Simulation summary

Compound  System  Method  Remark  log₁₀(k_0/s⁻¹) at 900 °C, with the zero-point term absorbed into the prefactor k_0
porous organosilicate glass (SiCOH) with two methyl groups to three Si (modelled as Si27C18O45H54)  reaction Si-O + HCl → Si-Cl + H-O of one molecule with one Si-O bond, at one 1.62 Å bond picked as typical, with the attacked Si bonded to 3 O and 1 C, and the leaving O to 2 Si at an angle of 150° to the bond  transition-state theory on r²SCAN+rVV10  not checked against measurements; the glass is a bond-switching model; rough, as the saddle's unstable mode wasn't resolved; no tunnelling or back reaction  11.2